crystal; space group; functional; net magnetic moment [μB/atom]
hexagonal LiCuAl; P63/mmc; DFT (r2SCAN); 0.00
orthorhombic ScNi; Cmcm; DFT (LDA); 0.00
CrF6; R-3; r2SCAN+rVV10; 0.00
hexagonal Cs2S2O6; P63mc; DFT (r2SCAN); 0.00
hexagonal W2B7; P63/mmc; DFT (r2SCAN); 0.00
cubic PdSnS; P213; DFT (r2SCAN); 0.00
monoclinic BeThB2O6; P21; DFT (r2SCAN); 0.00
hexagonal Hf3Mo3SiSb2; P-62m; DFT (r2SCAN); 0.00
monoclinic LiH2PO4; Cc; DFT (r2SCAN); 0.00
rhombohedral Ca3ZnMnO6; R-3c; DFT (r2SCAN); 0.00
tetragonal SrAu2Ga5; P4mm; DFT (r2SCAN); 0.00
orthorhombic V3B4; Immm; DFT (r2SCAN); 0.00
InI; Fm-3m; r2SCAN+rVV10; 0.00
tetragonal Ir3Be5Si; I4mm; DFT (r2SCAN); 0.00
tetragonal LiGaO2; I-42d; DFT (r2SCAN); 0.00
In2AlAsTe3; Pmm2; hybrid DFT (HSE06); 0.00